First-principles data

Si(100)-(2×1), with one Cl on each dimer atom, one impact of a neutral 50 eV Kr atom, incident along the normal, on a line that passes 1.91 Å from Si 1.2 Å below the top and 0.14 Å from Si 2.5 Å below the top, slab at 0 K by r²SCAN molecular dynamics (remark: one trajectory, not a mean) => closest approach d_min of the incident particle to any Cl atom 2.64 angstrom, closest approach d_min of the incident particle to any Si atom 1.63 angstrom, largest recoil energy imparted to any one silicon atom of the target 25.80 eV, largest recoil energy imparted to any one chlorine atom of the target 0.43 eV